At the PBEsol level, tetragonal Mn₆IrNi (space group P4/mmm, No. 123) (remark: doubtful) shows a formation energy of -0.05 eV/atom.